Simulation summary

We ran r2SCAN on CuBe2GaSe4 (I-42m) and found that its electron density-of-states effective mass is 0.49 m_0, its effective density of states in the conduction band at 300 K is 8.6e+18 cm^-3, its energy separation to the next conduction band is 0.32 eV, its valence-band hole effective mass is 0.71 m_0, its mdh* is 1.7 m_0 and its effective density of states at the valence band edge at 300 K is 5.4e+19 cm^-3. When CuS3ScSn (P2_1/m) is calculated with r2SCAN, the hull distance is 62 meV atom⁻¹, the E_coh is 4.44 eV/atom, the volumetric mass density is 4.43 g cm⁻³ and the ΔHf (incl. SOC) is -1.091 eV/atom. When Bi2LiMnO6 (R3) is calculated with r²SCAN+U, the calculated band-gap energy is 0.67 eV. We ran r²SCAN+rVV10 on Cl9Fr3Sb2 (P-3m1) and found that its formation energy is -1.70 eV/atom. We ran r2SCAN on Ag2Te4O11 (P-1) and found that its elastic tensor component C11 is 226 GPa, its elastic tensor component C12 is 76.7 GPa, its elastic tensor component C13 is 34.8 GPa, its elastic tensor component C22 is 205 GPa, its elastic tensor component C23 is 31.5 GPa and its elastic tensor component C33 is 146 GPa. We ran r²SCAN+rVV10 on RbTl2YI6 (R3) and found that its nearest-neighbour Y–I distance is 3.02 Å, its nearest-neighbour Tl–I distance is 3.42 Å and its nearest-neighbour Rb–I distance is 3.52 Å. When Ag4Al2LaZn (R-3m) is calculated with r2SCAN, the average Bader volume of La is 23.9 Å³, the average Bader volume of Ag is 23.1 Å³, the average Bader volume of Zn is 12.9 Å³ and the average Bader volume of Al is 13.8 Å³. We ran r2SCAN on BaIn2Pt2 (I4/mmm) and found that its ε′(633 nm) is -10 and its ε″(633 nm) is 11. When In2La2Pd3Pt (P3m1) is calculated with r2SCAN, the width of the hyperbolic region is 0.00 eV and the avg. Im ε_inter for λ from 800 to 2500 nm is 31. When C16H18Cs2N4O12V2 (P-1) is calculated with r²SCAN+rVV10, the magnitude of the V quadrupole coupling constant is 7.42 MHz and the max. NQR freq. (V) is 1.54 MHz. When La4GeBi (P21/m) is calculated with r2SCAN, the ρλ figure of merit along the worst transport axis is 50.8 ×10⁻¹⁶ Ω m². When Ag2SbTe3 (Immm) is calculated with r²SCAN+rVV10, the reflectivity for light of wavelength 450 nm is 64 %, the reflectivity for light of wavelength 550 nm is 60 %, the reflectivity for light of wavelength 633 nm is 58 % and the reflectivity for light of wavelength 650 nm is 58 %. We ran r2SCAN on B2Os2Sm (Fddd) and found that its elastic tensor component C44 is 45.1 GPa, its elastic tensor component C55 is 54.1 GPa and its elastic tensor component C66 is 98.6 GPa. When TbRuAsO (P4/nmm) is calculated with r2SCAN, the bare plasma frequency ωpl is 2.81 eV, the root mean square (RMS) electron velocity on the Fermi surface is 4.61 ×10⁵ m/s, the resistivity–mean free path product (ρλ) is 29.9 ×10⁻¹⁶ Ω m², the minimum plasma frequency is 0.40 eV, the maximum Drude plasma frequency is 3.42 eV and the ρλ along the most favorable axis is 20.0 ×10⁻¹⁶ Ω m². When Ga2HfZr (Amm2) is calculated with r2SCAN, the bulk modulus K is 128 GPa. We ran r²SCAN shifted to the HSE06 gap + spin-orbit coupling on Bi2K3Se6Y (C2/m) and found that its n(589 nm, E ⊥ ab) is 3.09, its index of refraction along a at a wavelength of 589 nm is 3.95 and its b-axis refractive index at 589 nm is 3.95. When ScRuAuZn (Pmmm) is calculated with r2SCAN, the width of the hyperbolic region is 0.00 eV and the avg. Im ε_inter for λ from 800 to 2500 nm is 38. We ran r2SCAN on AgAuCuZn2 (Cmcm) and found that its L* (CIELAB colour) is 87, its colour parameter a* is 6, its CIE b* is 7 and its C*ab is 9. We ran HSE06 on CsRbAuBr (R3m) and found that its calculated direct band gap is 3.64 eV, its calculated energy gap including spin-orbit interaction is 3.35 eV and its calculated minimum direct band gap with spin-orbit coupling is 3.60 eV. When palladium diphosphide (Pa-3) is calculated with r2SCAN, the Pd 4d PDOS per atom integrated over occupied states is 8.9, the VBM-referenced center of mass of the occupied Pd 4d partial DOS is -4.69 eV, the P 3p PDOS per atom integrated over occupied states is 3.5 and the VBM-referenced center of mass of the occupied P 3p partial DOS is -4.02 eV. When Ca2O6RhSr (P2_1/c) is calculated with r2SCAN, the Néel transition temperature is 16 K, the mean-field ordering temperature is 32 K, the Curie-Weiss temperature θCW is -49 K, the spin-wave bandwidth is 7.0 meV, the maximum magnon propagation speed is 5.2 km/s and the spin-wave velocity along the slowest direction is 0.85 km/s. When Ag2AlGaO4 (I-4) is calculated with r2SCAN, the Pugh's ductility index (B/G) is 5.68, the longitudinal sound velocity is 4.99 km/s, the vt is 1.88 km/s, the mean sound speed is 2.14 km/s, the ΘD is 270 K and the κ_min is 0.88 W/mK. When palladium dinitrate (P2_1/c) is calculated with r²SCAN+rVV10 shifted to the HSE06 gap, the refractive index n (λ → ∞) is 1.93, the electronic part of the relative permittivity (εel) is 3.71, the refractive index at 589 nm is 1.99, the zero-frequency electronic birefringence Δn(0) is 0.130, the birefringence Δn at 589 nm is 0.148 and the Abbe number is 19. We ran r2SCAN on Al3MgPt (P2_1/m) and found that its Pt 5d PDOS per atom integrated over occupied states is 9.1, its EF-referenced center of mass of the occupied Pt 5d partial DOS is -4.65 eV, its Al 3p PDOS per atom integrated over occupied states is 2.4 and its EF-referenced center of mass of the occupied Al 3p partial DOS is -3.84 eV.